Y6PdTe2 (space group Pnma)
functional: r2SCAN+rVV10
elastic shear modulus: 32 GPa
E-modulus: 82 GPa

hexagonal Ba$_{3}$(BO$_{3}$)As (space group P6$_{3}$/mmc)
functional: HSEsol
magnetic moment: 0.00 μ_B/atom

hexagonal BaNbS$_{3}$ (space group P6$_{3}$/mmc), neutral S vacancy
functional: DFT (r2SCAN)
change in net spin moment caused by a single vacancy: 0.00 Bohr magnetons

monoclinic NdSb$_{3}$Se$_{6}$ (space group P2$_{1}$/m)
functional: r2SCAN+rVV10
chain–chain binding energy E$_{bind}$: 648 meV/Å

orthorhombic Ra$_{2}$Nb$_{2}$O$_{7}$ (space group Cmcm)
functional: hybrid DFT (HSE06)
calculated minimum direct band gap: 3.97 eV
calculated band gap with SOC: 3.91 eV
theoretical density: 7.51 g/cc
formation energy with respect to competing phases: 24 meV atom⁻¹

tetragonal Ca$_{2}$NiO$_{3}$Br (space group P4/nmm)
functional: r2SCAN+U+rVV10
remark: the magnetic order is undecided
magnetic moment: 0.14 μ_B/atom

CaCoN (space group P42/mmc)
functional: DFT (r2SCAN)
largest local moment: 1.40 Bohr magnetons
saturation magnetisation μ_0M_s: 0.00 T
energy change from FM to the most stable non-FM ordering: -241 meV per magnetic atom

FeSi-type ZrSb
functional: DFT (r2SCAN)
theoretical density: 7.74 g/cc
formation energy with respect to competing phases: 9 meV atom⁻¹
cohesion energy: 4.91 eV/atom
D(E$_{F}$): 0.44 per eV per atom